First-principles data

Compound	Symmetry	Functional	Result
BeLi2SiTe4	I-4	r2SCAN+rVV10	distance between the nearest beryllium and tellurium atoms 2.44 angstrom; distance between the nearest silicon and tellurium atoms 2.52 angstrom; distance between the nearest lithium and tellurium atoms 2.72 angstrom
BaGaPtZn2	Imm2	r2SCAN	distance between the nearest platinum and gallium atoms 2.55 angstrom; distance between the nearest platinum and zinc atoms 2.61 angstrom; distance between the nearest barium and zinc atoms 3.41 angstrom
AlHf4N2	Cmcm	r2SCAN	distance between the nearest hafnium and nitrogen atoms 2.23 angstrom; distance between the nearest hafnium and aluminum atoms 2.69 angstrom
CeCl8Na2Sr	P2/m	r2SCAN+rVV10	distance between the nearest cerium and chlorine atoms 2.62 angstrom; distance between the nearest sodium and chlorine atoms 2.68 angstrom; distance between the nearest strontium and chlorine atoms 2.76 angstrom
Ca2Na3Te6U	C2/m	r2SCAN+rVV10	distance between the nearest uranium and tellurium atoms 3.00 angstrom; distance between the nearest calcium and tellurium atoms 3.15 angstrom; distance between the nearest sodium and tellurium atoms 3.18 angstrom
Ce2InNi2	P4/mbm	r2SCAN	Ni–Ni nearest-neighbor distance 2.67 angstrom; distance between the nearest cerium and nickel atoms 2.80 angstrom; distance between the nearest nickel and indium atoms 2.97 angstrom
MnNbTe2	Cmce	r2SCAN+rVV10	distance between the nearest manganese and tellurium atoms 2.61 angstrom; distance between the nearest manganese and niobium atoms 2.69 angstrom
HO2Tl	Pmn2_1	r2SCAN	distance between the nearest oxygen and hydrogen atoms 1.01 angstrom; distance between the nearest thallium and oxygen atoms 2.21 angstrom